Q: What does HSE give for the (110) surface plane of BaGaSbO₅ [C2/c] (O termination above Ba, from the bulk band edges)?
A: The valence band maximum below the vacuum level is 6.92 eV.

Q: What does HSE give for the (11-20) surface plane of KNaTeO₃·3H₂O [P31c] (H termination above O (out of O₃H), H, O (out of OH) and H, from the bulk band edges)?
A: The valence band maximum below the vacuum level is 6.23 eV.

Task: estimate the r²SCAN result for the (110) surface plane of olivine-type sodium tetrachlorozincate (2 Cl termination above ZnCl, from the bulk band edges).
Answer: valence band maximum below the vacuum level 8.34 eV

Q: What does HSE give for the (10-1) surface plane of BaSn₂O₂(OH)₂ [P2₁/m] (H (out of OH) termination above O (out of OH) and H, from the bulk band edges)?
A: The valence band maximum below the vacuum level is 4.49 eV.

Task: estimate the r²SCAN result for the (230) surface plane of Mg₂InPN₄ [Pmn2₁] (MgIn (out of Mg₄In₂P₂N₄) termination above N, N, Mg₃InP₂N₄ (out of Mg₄In₂P₂N₄) and N, from the bulk band edges).
Answer: valence band maximum below the vacuum level 4.47 eV

Task: estimate the r²SCAN+rVV10 result for the (100) surface plane of RbB₅O₆(OH)₄·2H₂O [Aea2] (H termination above O, O (out of O₂H), OH (out of O₂H), B, B and O, from the bulk band edges).
Answer: valence band maximum below the vacuum level 7.70 eV

Task: estimate the r²SCAN+rVV10 result for the (110) surface of MgCdZn2Se4 [I-42m] (ending in Zn2Se2 over MgCdSe2, from the bulk band edges).
Answer: valence band maximum below the vacuum level 6.28 eV

Q: What does r²SCAN give for the (11-20) surface plane of LiBeSb [P6₃mc] (LiBeSb termination above LiBeSb, from the bulk band edges)?
A: The valence band maximum below the vacuum level is 3.85 eV.

Task: estimate the HSE result for the (112) surface plane of GaVO₄ (gallium vanadate) [Cmcm] (2 O termination above O, from the bulk band edges).
Answer: valence band maximum below the vacuum level 9.16 eV

Q: What does r²SCAN+rVV10 give for the (210) surface plane of BaIn₂As₂ [P2/m] (In termination above 2 In, from the bulk band edges)?
A: The valence band maximum below the vacuum level is 3.53 eV.

Task: estimate the r²SCAN+U result for the (10-14) surface plane of Ba₂NiTeO₆ [R-3m] (half a plane of Ba termination above O, from the bulk band edges).
Answer: valence band maximum below the vacuum level 4.69 eV

Task: estimate the HSE result for the (0001) surface plane of BiSbTe₃ [R3m] (Te termination above Sb, from the bulk band edges).
Answer: valence band maximum below the vacuum level 4.92 eV

Q: What does HSE give for the (100) surface plane of ZrO₂ (zirconia) [P4₂/nmc] (half a plane of ZrO₂ termination above ZrO₂, from the bulk band edges)?
A: The valence band maximum below the vacuum level is 7.27 eV.

Q: What does HSE give for the (001) surface of Sr2YSbO6 [P21/c] (ending in O over 2 Sr, from the bulk band edges)?
A: The valence band maximum below the vacuum level is 5.37 eV.

Q: What does HSE give for the (100) surface plane of Sn₆SiO₈ [F-43m] (2 O termination above Sn, from the bulk band edges)?
A: The valence band maximum below the vacuum level is 5.54 eV.

Task: estimate the r²SCAN result for the (10-11) surface plane of Sr₇Zr(BO₃)₆ [R-3] (Sr termination above O, from the bulk band edges).
Answer: valence band maximum below the vacuum level 4.92 eV

Task: estimate the HSE result for the (0001) surface plane of MgRh₂SnO₆ [R3] (Sn termination above 3 O, from the bulk band edges).
Answer: valence band maximum below the vacuum level 4.99 eV

Q: What does HSE give for the (011) surface of AgMnSnS4 [Imma] (ending in half a plane of Sn over Ag, from the bulk band edges)?
A: The valence band maximum below the vacuum level is 5.91 eV.

Task: estimate the HSE result for the (101) surface of LiLa2HO3 [Immm] (ending in half a plane of LiO over O, from the bulk band edges).
Answer: valence band maximum below the vacuum level 5.13 eV

Task: estimate the r²SCAN+rVV10 result for the (001) surface plane of C₆H₇BrN₂O₃Pb [P2₁/c] (H termination above 2 H (out of H₂N), N (out of H₂N), C and C, from the bulk band edges).
Answer: valence band maximum below the vacuum level 5.79 eV

Q: What does r²SCAN+rVV10 give for the (001) surface of K3Os(SO2)(CN)4·H2O [P-1] (ending in 2 K over 2 N, from the bulk band edges)?
A: The valence band maximum below the vacuum level is 4.69 eV.

Task: estimate the HSE result for the (10-10) surface plane of MgZnO₂ [P3m1] (MgO termination above ZnO, from the bulk band edges).
Answer: valence band maximum below the vacuum level 6.08 eV

Q: What does r²SCAN+rVV10 give for the (010) surface plane of Sr₂CdAs₂ [Cmc2₁] (Sr termination above As and Cd, from the bulk band edges)?
A: The valence band maximum below the vacuum level is 3.24 eV.

Q: What does r²SCAN+U give for the (001) surface plane of orthorhombic vanadium(III) phosphate [Cmcm] (half a plane of V termination above O, from the bulk band edges)?
A: The valence band maximum below the vacuum level is 5.22 eV.

Task: estimate the r²SCAN result for the (110) surface plane of cubic K₂Sn₂O₃ (half a plane of O termination above O and K₂Sn₂, from the bulk band edges).
Answer: valence band maximum below the vacuum level 3.73 eV

Task: estimate the HSE result for the (10-10) surface plane of NaTb(SO₄)₂·H₂O [P3₁21] (half a plane of H termination above half a plane of H, O (out of OH) and O, from the bulk band edges) (remark: 4f levels left out).
Answer: valence band maximum below the vacuum level 8.14 eV

Task: estimate the r²SCAN result for the (101) surface plane of YCu₂O₄ [I4₁/a] (O termination above YO, from the bulk band edges).
Answer: valence band maximum below the vacuum level 4.92 eV

Q: What does r²SCAN give for the (210) surface plane of HfO₂ (hafnium oxide) [Pca2₁] (HfO termination above HfO and O, from the bulk band edges)?
A: The valence band maximum below the vacuum level is 7.01 eV.

Q: What does r²SCAN+rVV10 give for the (001) surface of Ag2Al2TeSe3 [C2] (ending in Se over Al, from the bulk band edges)?
A: The valence band maximum below the vacuum level is 5.93 eV.

Task: estimate the HSE result for the (131) surface plane of GaSbO₄ (gallium antimonate) [Cmmm] (O termination above O and GaSb, from the bulk band edges).
Answer: valence band maximum below the vacuum level 8.13 eV

Task: estimate the HSE result for the (001) surface of YScS3 [Pnma] (ending in 2 S over S, from the bulk band edges).
Answer: valence band maximum below the vacuum level 6.59 eV

Task: estimate the HSE result for the (100) surface plane of Cu₂ZnSiTe₂Se₂ [Fmm2] (half a plane of Cu termination above Se, from the bulk band edges).
Answer: valence band maximum below the vacuum level 5.39 eV